First-principles data

Q: What does DFT-r2SCAN give for yttrium impurity atoms dissolved in Mo<sub>2</sub>C (space group Pbcn) (rich limits from the elemental reference phases or the onset of spontaneous vacancy formation, neglecting secondary compound phases) (remark: this method missed its lab check)?
A: The equilibrium activation energy of diffusion by Mo vacancies, from its most stable site (Mo-rich) is 4.85 eV and the equilibrium activation energy of diffusion by Mo vacancies, from its most stable site (C-rich) is 4.60 eV.

Task: estimate the RPBE on r²SCAN geometries result for zinc impurity atoms dissolved in Mo<sub>3</sub>Al (space group Pm-3n) (rich limits from the elemental reference phases or the onset of spontaneous vacancy formation, neglecting secondary compound phases) (remark: the same calculation in r2SCAN missed its lab check; this route is in doubt).
Answer: equilibrium activation energy of diffusion by Mo vacancies, from its most stable site (Mo-rich) 6.94 eV and equilibrium activation energy of diffusion by Mo vacancies, from its most stable site (Al-rich) 5.40 eV

Task: estimate the optB86b-vdW on r²SCAN geometries result for potassium impurity atoms dissolved in MoC (space group P-6m2) (rich limits from the elemental reference phases or the onset of spontaneous vacancy formation, neglecting secondary compound phases) (remark: the same calculation in r2SCAN missed its lab check; this route is in doubt).
Answer: equilibrium activation energy of diffusion by Mo vacancies, from its most stable site (Mo-rich) 7.58 eV and equilibrium activation energy of diffusion by Mo vacancies, from its most stable site (C-rich) 7.13 eV

Q: What does DFT-r2SCAN give for sodium impurity atoms dissolved in MoP (space group P-6m2) (rich limits from the elemental reference phases or the onset of spontaneous vacancy formation, neglecting secondary compound phases) (remark: this method missed its lab check; this route is in doubt)?
A: The equilibrium activation energy of diffusion by Mo vacancies, from its most stable site (Mo-rich) is 6.02 eV and the equilibrium activation energy of diffusion by Mo vacancies, from its most stable site (P-rich) is 4.61 eV.